Computed values

gaseous WO2Me2, name: dimethyldioxotungsten by G0W0@ωB97X-D3(BJ)//ωB97X-D3(BJ) (remark: not checked against measurements) → ionization energy of occupied level 7, counted from the highest, degenerate levels grouped 14.1 eV, ionization energy of occupied level 8, counted from the highest, degenerate levels grouped 14.7 eV, ionization energy of occupied level 9, counted from the highest, degenerate levels grouped 15.1 eV, ionization energy of occupied level 10, counted from the highest, degenerate levels grouped 22.8 eV, ionization energy of occupied level 11, counted from the highest, degenerate levels grouped 28.0 eV
monoclinic HfO$_2$ (P2$_1$/c), vanadium dopant on a Hf site, charge -1, spin 1, about C1 symmetry, nucleus: O with 2 Hf at 2.02 to 2.08 Å and 1 V at 2.05 Å, 2.05 Å from the atom with the most spin by HSE06 → ¹⁷O Fermi contact term 3.62 MHz, anisotropic part b of the ¹⁷O hyperfine interaction (A∥ = a$_{iso}$ + 2b) -1.42 MHz, ¹⁷O C$_Q$ -1.98 MHz, η 0.44, atomic spin population (Voronoi partitioning) 0.026 electrons, PAW-sphere s spin population of the atom -0.001 electrons
diamond-cubic Ge (Fd-3m), Si on Ge's site next to interstitial F, at the measured lattice, charge +1, C1 symmetry, atom: the defect's F, with 1 Si and 1 Ge as neighbours by r²SCAN → largest principal self-force constant with all other atoms frozen 20.7 eV/Å², on-site IFC (intermediate axis, other atoms fixed) 1.55 eV/Å², self-force constant along the softest principal axis with the rest of the lattice frozen 0.66 eV/Å²
zinc-blende GaAs (F-43m), O on As's site next to interstitial H, charge 0, C3v symmetry, local vibrational mode: the 2nd highest of 4, shared by the defect's O and H, 2-fold degenerate by r²SCAN (remark: the cell may be too small) → harmonic frequency 467 cm-1, ω$_{harm}$ (64-site cell, 1 k-point) 472 cm-1, ¹⁸O-labelled mode wavenumber in the harmonic approximation (label replacing the ¹⁶O of the defect) 463 cm-1
amorphous SiO$_2$ surface carrying 4.1 × 10¹⁴ OH/cm², band of the symmetric C-H stretch of CH3 bonded to C (the lower in wavenumber of 2 such; one mode per cell) at the reacting site before the step (O)2Hf(NEtMe)2* + H2O → (O)2Hf(NEtMe)(OH)* + HNEtMe (earlier: Hf(NEtMe)4 binds at O-H and loses NEtMe as HNEtMe, then the grafted group loses NEtMe as HNEtMe to another O-H), supercell cross-section 1.5 nm² by rev-vdW-DF2 (remark: such values missed their lab check in r2SCAN+rVV10; one small patch, and a learned potential made the glass) → harmonic vibrational frequency 2915 cm-1
a-In$_2$O$_3$, reaction In-O + NH3 → In-NH2 + H-O of one molecule with one In-O bond, at one 2.15 Å bond picked as typical, with the attacked In bonded to 5 O, and the leaving O to 4 In at angles of 99°, 102° and 107° to the bond, with the molecule beside it, before it reacts by r2SCAN+rVV10 (remark: a learned potential made the glass; other bonds change too) → In–O distance (attacked atom to leaving atom) 2.07 Å, In···N separation of the attacked centre and the guest molecule's N 3.08 Å, distance between the attacking molecule's nitrogen and the transferring hydrogen 1.08 Å, leaving O–transferred H separation 1.42 Å
AlCTi$_2$ (P6$_3$/mmc), Au diffusion via vacancies, occupying the Al lattice site, associated with a missing Al atom by PBEsol on r2SCAN geometries (remark: the same calculation in r2SCAN missed its lab check; diffusion in real samples may be far faster) → diffusion activation energy at the equilibrium vacancy concentration, bulk Al reference 3.74 eV
Si vacancy near the interface of SiO$_2$ on the polar faces of 4H-SiC (model 4), 1.3 Å into the 4H-SiC from interface 2, the C face, (000-1), of 4H-SiC against SiO2, at a site bonded to 4 C, Fermi level at the VBM of 4H-SiC, against Si by HSE06 (remark: one site in one model; the defect moves or rebonds away from this site; includes a wider rearrangement of the stack; not checked against measurements) → formation energy, charge state +2 0.25 eV
amorphous multicomponent oxide with In, Ga and Zn cations in a mole ratio of 1:1:4, Zn atom (bonded to 4 O; 2.87 Å from the defect) at interstitial H (charge -1; as a hydroxyl; nearest metals Zn at 2.3 Å, Zn at 2.5 Å, Zn at 2.5 Å, Zn at 2.6 Å and Zn at 2.9 Å) by LAK on r2SCAN geometries (remark: such values missed their lab check; a learned potential made the glass; metals trap two of the electrons, and in HSE06 such forms are almost never as stable as charge +1; includes a lasting rearrangement of the glass) → C_Q(⁶⁷Zn) 18.6 MHz
a-GeO$_2$, one H2 molecule, at one cell's bottleneck, in a ring of 9 Ge and 9 O atoms, centred 2 Å from the nearest atom of the undisturbed glass, closest contact H to O 2.09 Å by rev-vdW-DF2 on r2SCAN+rVV10 geometries (remark: not checked against measurements; a learned potential made the glass) → permeation energy barrier ΔE$_{perm}$ (top of the easiest pathway through the glass, with the free gas as zero) 0.58 eV, diffusion activation energy E$_D$ (maximum along the most favourable pathway through the glass, measured from the most stable site) 0.74 eV
the aqueous equilibrium [Au(C5H7O2)(H2O)3]²⁺ ⇌ [Au(C5H7O2)(OH)(H2O)2]⁺ + H⁺, ligand, in any protonation state: acetylacetonate by r2SCAN-D4/SMD//B3LYP-D4 with 12 explicit outer waters (remark: the same calculation in ωB97M-V/SMD missed its lab check; the method's mean absolute error on like measurements is 2.6 log units) → acid dissociation constant (pKa) at 25 °C -0.6
gas-phase dissociative electron attachment e⁻ + Zr(NHMe)(NMe2)3 → Zr(NHMe)(NMe2)2 + NMe2⁻ by r2SCAN-D4//ωB97X-D3(BJ) (remark: not checked against measurements) → reaction threshold energy from thermochemistry at 0 K 3.07 eV
O$_2$Ru (P4$_2$/mnm), rutile-type structure, shear on (110) along [001], other stresses relaxed by r²SCAN (remark: run without spin, though a magnetic state lies lower at the highest stress) → Ru-O bond length (most elongated bond of this type) under a shear strain of 17.5% 1.987 Å, Ru-O bond length (most elongated bond of this type) under a shear strain of 21% 2.013 Å, Ru-O bond length (most elongated bond of this type) under a shear strain of 24.5% 2.047 Å
V_Ga near the HfO$_2$/GaAs(110) interface, 3.3 Å into the GaAs from interface 2, the lower (110) face of GaAs against HfO2, at a site bonded to 4 As, Fermi level at the VBM of GaAs, against α-Ga by HSE06 (remark: one site in one model; the defect moves or rebonds away from this site; a hybrid's energy for a metal is a doubtful reference; not checked against measurements) → formation energy, charge state +1 2.84 eV
rutile SnO2 (P42/mnm), Os on Sn's site, net spin 0 μB at charge +2 and 1 μB at charge +1, in a metastable form at charge +1 by HSE06 (remark: a lower electronic state was found) → mass-weighted lattice relaxation ΔQ between the +2 and +1 charge states 1.60 amu^½ Å, largest atom displacement on changing charge state, +2/+1 0.08 Å
Mo2C (Pbcn), Fe on Mo's site by PBEsol on r2SCAN geometries (remark: not checked against measurements) → dissolution energy of Fe with elemental bulk Fe and Mo as reference states 0.93 eV
wurtzite GaN, pair made of a Li dopant on a Ga site and a Si dopant on a Ga site, charge +1, spin 1, about C1 symmetry, nucleus: Ga with 4 N at 1.93 to 1.98 Å, 1.94 Å from the atom with the most spin by DD-PBE0 on HSE06 geometries (remark: the isotropic part lacks core polarization) → Fermi contact term for ⁶⁹Ga -55.5 MHz, axial hyperfine coupling constant b of ⁶⁹Ga (with A∥ = a + 2b) 1.16 MHz
O interstitial in amorphous Ga-Zn-O (Ga:Zn = 5:1), mean value over the sites by r²SCAN (remark: a learned potential made the glass; not checked against measurements, and a related check on crystals missed) → trap level E$_t$ − E$_v$ (2−/0) 0.74 eV
Zn atom inserted into amorphous Zr$_2$Al$_2$O$_7$, E$_F$ = E$_g$/2 above the VBM by r2SCAN+rVV10 on r2SCAN geometries (remark: not checked against measurements; a learned potential made the glass) → preferred charge state 2 e
aqueous oxidation of the Si-Si bond of SiH(OH)-SiH2 in the ring SiH(OH)(SiH2)5 (a cluster model of amorphous silicon) by HO2⁻, 3 additional explicit water molecules, 1 M etchant, stepwise oxidation by r2SCAN-D4/SMD//B3LYP-D4 (remark: this method missed its lab check) → overall free-energy barrier ΔG‡ (25 °C, largest climb from the reactants or any earlier minimum) 38.2 kJ/mol, log10 k (Eyring, per bond, k in s⁻¹, 25 °C, 1 M etchant) 6.1
diamond cubic Si, pair made of a substitutional Se dopant and the Ni interstitial, charge +1, spin 1/2, about Cs symmetry, nucleus: Si with 4 Si at 2.35 to 2.36 Å, 7.89 Å from the atom with the most spin, mean of 2 alike by HSE06 (remark: probably depends on the cell's size; the isotropic part lacks core polarization) → weakest principal silicon-29 hyperfine coupling -10.0 MHz, intermediate-magnitude principal value of the ²⁹Si hyperfine tensor -10.6 MHz, ²⁹Si A-tensor eigenvalue of greatest magnitude -12.9 MHz
Si₂Ge≡Si• defect at a HfO$_2$/SiO$_2$ dielectric on Si$_{0.5}$Ge$_{0.5}$(001) pseudomorphic to Si, 0.6 Å into the Si0.5Ge0.5 from interface 4, the lower (001) face of Si0.5Ge0.5 against SiO2, total charge +1, reaction: Si-H + H in a bond of the channel → bare Si + H2 by HSE06 + transition-state theory with a kT/h prefactor (remark: one path at one site in one model; this method missed its lab check) → lg(k$_f$/s⁻¹), ZPE-corrected, at 125 °C 4.6, lg(k$_f$/s⁻¹), ZPE-corrected, at 400 °C 8.3, log10 of the reverse-reaction rate per second with zero-point vibrational energy correction, 125 °C 9.0, log10 of the reverse-reaction rate per second with zero-point vibrational energy correction, 400 °C 10.8
decomposition of adsorbed SiClN(CH$_3$)$_2$ to adsorbed SiN(CH$_3$)$_2$ and adsorbed Cl on silicon-terminated HfSi(210) (indexed with b < c < a) by rev-vdW-DF2 → Si–Cl distance in the transition state, breaking bond 2.73 Å, magnitude of the imaginary frequency at the transition state in the rigid-slab approximation 89 cm-1, net atomic Bader charges summed over the adsorbate in the transition state -0.79 e, ZPE(TS) − ZPE(reactant state) -0.03 eV
TaC (Fm-3m), interstitial I, I takes a site of C and pushes that atom out, under 1 bar each of HI and H2, if no compound forms by r²SCAN (remark: not checked against measurements; the small cell strains the interstitial, raising its energy) → log₁₀ c$_{eq}$ (dissolved I atoms per host atom, T = 100 °C) -198.8, log₁₀ c$_{eq}$ (dissolved I atoms per host atom, T = 400 °C) -112.5, log₁₀ c$_{eq}$ (dissolved I atoms per host atom, T = 800 °C) -72.4
CCHCHCHC adsorbed on Ir(111) with an O precoverage of 5.8 nm⁻², cell cross-section 1.03 nm^2 by r2SCAN+rVV10//rev-vdW-DF2 (remark: the same calculation in rev-vdW-DF2 missed its lab check on clean surfaces; the layer rearranges into a higher form than its reference, and a lower one may exist) → E$_f$ (vs. CH$_4$(g), H$_2$(g)) 6.00 eV, ΔE$_{ads}$ relative to the clean surface (positive = weaker adsorption) 1.23 eV
one N$_2$ molecule on unsupported monolayer 1H-MoS$_2$ with a double S vacancy spanning both faces at the shortest possible distance by HSE06-D3(BJ) on r2SCAN+rVV10 geometries (remark: r2SCAN+rVV10 missed its lab check on the few such cases measured; one such state, which may not be the lowest) → chemisorbed-state energy referenced to the gas phase -2.61 eV
unsupported 6-cation-layer (001) slab cleaved from ferroelectric o-Hf$_{0.5}$Zr$_{0.5}$O$_2$ (Pca21), polar axis c, Hf and Zr in alternate planes, 1×2 cell, with 2 × (OH⁻ added on the positive face and H⁺ added on the negative face), doped with 1 Ta for Hf and 1 N for O per 53 Å² cell, dopants in the outermost cation layer at the polarization's negative face by r2SCAN+rVV10 (remark: not checked against measurements) → shortest interatomic distance between Ta and N 4.08 Å, average bond vector change in regions remote from the dopants 0.00 Å
In at the coincidence interface of Ru(0001) with bcc Ta(110), one solute atom per 0.76 nm², matched at 6:5 surface cells, rotated by 19.5°, Ta strained by 0.2% and -1.8% by RPBE (remark: not checked against measurements; an idealized interface, with no sites tried inside the Ta) → solute binding energy at the most stable site relative to a substitutional site in bulk Ru, negative if bound -0.40 eV
Ru(PF$_3$)$_3$(ads) → Ru(PF$_3$)$_2$(ads) + PF$_3$(ads) on mixed-terminated (Al/Ru) RuAl(110) by rev-vdW-DF2 (remark: this method puts whole depositions too far uphill; a pose with a barely broken bond is lower) → reaction energy with each species adsorbed separately -0.62 eV
amorphous Y2O3, one triplet O2 molecule, at one cell's bottleneck, centred 1.6 Å from the nearest atom of the undisturbed glass, closest contact O to O 2.18 Å by rev-vdW-DF2 on r2SCAN+rVV10 geometries (remark: not checked against measurements; a learned potential made the glass; bonds of the glass change; the search can miss sites where the gas takes an electron or reacts; for the intact gas, which may also react with the glass; the gas reacts beyond the saddle; counted from a lower form of the glass; the gas is partly an ion, which semilocal DFT favours; some of the gas's spin passes to the glass; one of the path's saddles is unconfirmed, so the barrier may be too low; a lower path may be missing) → permeation energy barrier ΔE$_{perm}$ (top of the easiest pathway through the glass, with the free gas as zero) 2.38 eV, diffusion activation energy E$_D$ (maximum along the most favourable pathway through the glass, measured from the most stable site) 1.99 eV
hydrolytic cleavage of the silicon–oxygen bond of the SiGe model compound Si(GeH$_3$)$_3$-OH by H$_3$O⁺ in aqueous acid, 3 added explicit waters, c(etchant) = 1 mol/L, along the associative path by PBE0-D3(BJ)/SMD//B3LYP-D4 (remark: this method missed its lab check; in ωB97M-V/SMD it lies below a neighboring minimum, so is no barrier from that side; probably too high, as the hydronium must stay beside the bond) → ΔG$_{TS1}$ referenced to the separate reactants (Si–O bond making and H transfer, T = 25 °C) 61.9 kJ/mol, ΔG(TS2, Si–O cleavage + H transfer) vs. separated reactants at 25 °C 63.9 kJ/mol
MgZnO2 (Pmc21), P on O's site, an ordered alloy, on the 2a site with 2 Mg + 2 Zn neighbours at a mean 1.98 Å by G₀W₀@r2SCAN + r2SCAN relaxation energies (remark: an unsure finite-size correction; the host's gap may be too narrow; not converged with the cell's size; not checked against measurements) → trap level E$_t$ − E$_v$ (1+/3+) 2.17 eV